First-principles data

Au₄KRbCs₆P₄ (Cm) | PET-MAD-S 1.6 (machine-learned potential) | shear modulus (Hill average): 6.64 GPa | Young's modulus (Hill average): 17.84 GPa | highest zone-centre vibration of the computed cell: 283.7 cm⁻¹ | energy of mixing from Cs3KAu2P2 and Cs3RbAu2P2 in the Pm structure: -0.234 meV/atom | Poisson's ratio (Hill average): 0.343 | longitudinal speed of sound in a polycrystal: 2.226 km/s
orthorhombic perovskite GaYO₃ | MACE-MPA-0+D3(BJ) (machine-learned potential) | shear modulus (Hill average): 86.34 GPa | Young's modulus (Hill average): 224.7 GPa | Poisson's ratio (Hill average): 0.301
Bi₄SSe₅ (Cm) | GFN1-xTB (tight binding) | shear modulus (Hill average): 18.71 GPa | Young's modulus (Hill average): 49.35 GPa | highest zone-centre vibration of the computed cell: 264.6 cm⁻¹ | Poisson's ratio (Hill average): 0.319
Fe₄ScAs₂ (P4₂/mnm) | PET-OMat-S (machine-learned potential) | shear modulus (Hill average): 68.85 GPa | Young's modulus (Hill average): 170.8 GPa | elastic constant C11: 157.4 GPa | elastic constant C12: 75.84 GPa | elastic constant C13: 78.21 GPa | elastic constant C33: 220.6 GPa
W₃Re₂Ta₂ (Cm) | PET-OMAD-S (machine-learned potential) | shear modulus (Hill average): 108.8 GPa | Young's modulus (Hill average): 289.2 GPa | highest zone-centre vibration of the computed cell: 200.1 cm⁻¹ | energy of mixing from Ta2W5 and Ta2Re5 in the C2/m structure: -53.99 meV/atom | Poisson's ratio (Hill average): 0.329 | longitudinal speed of sound in a polycrystal: 4.708 km/s
WTi₂ZrC₄ (C2/m) | PET-OMat-S (machine-learned potential) | shear modulus (Hill average): 176.7 GPa | Young's modulus (Hill average): 432.3 GPa | Poisson's ratio (Hill average): 0.223 | longitudinal speed of sound in a polycrystal: 7.882 km/s | transverse speed of sound in a polycrystal: 4.705 km/s | elastic Debye temperature: 699.4 K
Ta₂NbTi₅C₆ (Amm2) | PET-OMAD-S (machine-learned potential) | shear modulus (Hill average): 129.1 GPa | Young's modulus (Hill average): 324.6 GPa | highest zone-centre vibration of the computed cell: 699.4 cm⁻¹ | energy of mixing from Ti3TaC3 and Nb3TaC3 in the Cmcm structure: -9.828 meV/atom | Poisson's ratio (Hill average): 0.257 | longitudinal speed of sound in a polycrystal: 7.087 km/s
Mn₂Cu₂Rb₂Te₃S (C2) | PET-OMat-S (machine-learned potential) (remark: not the ground state) | shear modulus (Hill average): 10.32 GPa | Young's modulus (Hill average): 26.86 GPa | highest zone-centre vibration of the computed cell: 260.7 cm⁻¹ | energy of mixing from RbCuMnTe2 and RbCuMnS2 in the I-4m2 structure: 10.92 meV/atom | Poisson's ratio (Hill average): 0.301 | longitudinal speed of sound in a polycrystal: 2.735 km/s
Sn₄Pb₂S₃Se₃ (P3̄m1) | DFT-PBEsol | shear modulus (Hill average): 31.95 GPa | Young's modulus (Hill average): 80.93 GPa | elastic constant C11: 98.58 GPa | elastic constant C12: 29.59 GPa | elastic constant C13: 45.24 GPa | elastic constant C33: 82.49 GPa
NiUSr₂O₆ (Fm3̄m) | DFT-PBEsol | shear modulus (Hill average): 50.58 GPa | Young's modulus (Hill average): 135.2 GPa | elastic constant C11: 226.6 GPa | elastic constant C12: 93.65 GPa | elastic constant C44: 42.07 GPa | highest zone-centre vibration of the computed cell: 742.5 cm⁻¹
TaW₂Nb (Immm) | PET-OMat-S (machine-learned potential) | shear modulus (Hill average): 66.88 GPa | Young's modulus (Hill average): 183.2 GPa | Poisson's ratio (Hill average): 0.369 | longitudinal speed of sound in a polycrystal: 4.547 km/s | transverse speed of sound in a polycrystal: 2.071 km/s | elastic Debye temperature: 269.9 K
Ti₂SrBaO₆ (R3m) | rigid-ion Morse (force field) (remark: doubtful) | shear modulus (Hill average): 91.71 GPa | Young's modulus (Hill average): 232.2 GPa | energy of mixing from BaTiO3 and SrTiO3 in the R3m structure: 5.880 meV/atom | Poisson's ratio (Hill average): 0.266 | longitudinal speed of sound in a polycrystal: 7.197 km/s | transverse speed of sound in a polycrystal: 4.064 km/s
Co₂Mn (Cmcm) | PET-OMat-S (machine-learned potential) | shear modulus (Hill average): 113.4 GPa | Young's modulus (Hill average): 209.9 GPa | Poisson's ratio (Hill average): -0.075 | longitudinal speed of sound in a polycrystal: 4.819 km/s | transverse speed of sound in a polycrystal: 3.525 km/s | elastic Debye temperature: 517.2 K
Nb₄Ta₃N₇ (Amm2) | PET-MAD-S 1.6 (machine-learned potential) | shear modulus (Hill average): 212.4 GPa | Young's modulus (Hill average): 505.1 GPa | Poisson's ratio (Hill average): 0.189
Ru₂LaGeSi (I4mm) | PET-MAD-S 1.6 (machine-learned potential) | shear modulus (Hill average): 43.64 GPa | Young's modulus (Hill average): 113.3 GPa | elastic constant C11: 178.0 GPa | elastic constant C12: 93.63 GPa | elastic constant C13: 71.20 GPa | elastic constant C33: 90.09 GPa
Zn₃Cd₂S₃Se₂ (Imm2) | PET-OMAD-S+D3(BJ) (machine-learned potential) | shear modulus (Hill average): 23.29 GPa | Young's modulus (Hill average): 62.84 GPa | Poisson's ratio (Hill average): 0.349 | longitudinal speed of sound in a polycrystal: 4.428 km/s | transverse speed of sound in a polycrystal: 2.133 km/s | elastic Debye temperature: 255.2 K
KAlTi2O6 (C2/c) | MACE-MPA-0 (machine-learned potential) | shear modulus (Hill average): 30.24 GPa | Young's modulus (Hill average): 79.05 GPa | Poisson's ratio (Hill average): 0.307 | longitudinal speed of sound in a polycrystal: 6.236 km/s | transverse speed of sound in a polycrystal: 3.291 km/s | elastic Debye temperature: 440.9 K
FeMnCaC₂ (Fdd2) | PET-OMat-S (machine-learned potential) | shear modulus (Hill average): 78.92 GPa | Young's modulus (Hill average): 207.4 GPa | highest zone-centre vibration of the computed cell: 737.8 cm⁻¹ | energy of mixing from CaFe2C2 and CaMn2C2 in the Fddd structure: -1.101 meV/atom | Poisson's ratio (Hill average): 0.314 | longitudinal speed of sound in a polycrystal: 7.568 km/s
Mo₂V (Cmcm) | PET-MAD-S 1.6 (machine-learned potential) | shear modulus (Hill average): 85.30 GPa | Young's modulus (Hill average): 221.9 GPa | Poisson's ratio (Hill average): 0.301 | longitudinal speed of sound in a polycrystal: 5.755 km/s | transverse speed of sound in a polycrystal: 3.072 km/s | elastic Debye temperature: 415.5 K
Zn₂CaCs₂Se₃S (Cm) | DFT-r2SCAN | shear modulus (Hill average): 17.53 GPa | Young's modulus (Hill average): 43.49 GPa | energy of mixing from Cs2CaZn2S4 and Cs2CaZn2Se4 in the C2/m structure: 8.255 meV/atom | Poisson's ratio (Hill average): 0.240 | longitudinal speed of sound in a polycrystal: 3.384 km/s | transverse speed of sound in a polycrystal: 1.979 km/s
In₂PtSc (I4/mmm) | DFT-PBEsol | shear modulus (Hill average): 26.85 GPa | Young's modulus (Hill average): 72.88 GPa | elastic constant C11: 121.9 GPa | elastic constant C12: 50.31 GPa | elastic constant C13: 77.46 GPa | elastic constant C33: 117.6 GPa
Sc₄C₂SSe (P6̄m2) | MACE-MPA-0 (machine-learned potential) | shear modulus (Hill average): 86.64 GPa | Young's modulus (Hill average): 211.8 GPa | elastic constant C11: 244.2 GPa | elastic constant C12: 69.04 GPa | elastic constant C13: 66.02 GPa | elastic constant C33: 254.5 GPa
MnFe₂GeN (I4/mcm) | MACE-MPA-0 (machine-learned potential) (remark: not the ground state) | shear modulus (Hill average): 51.86 GPa | Young's modulus (Hill average): 135.7 GPa | elastic constant C11: 235.0 GPa | elastic constant C12: 57.77 GPa | elastic constant C13: 76.10 GPa | elastic constant C33: 178.1 GPa
CuYSTe (P2₁/c) | DFT-HSE06 | shear modulus (Hill average): 26.80 GPa | Young's modulus (Hill average): 70.79 GPa | Poisson's ratio (Hill average): 0.321 | longitudinal speed of sound in a polycrystal: 4.118 km/s | transverse speed of sound in a polycrystal: 2.115 km/s | elastic Debye temperature: 253.1 K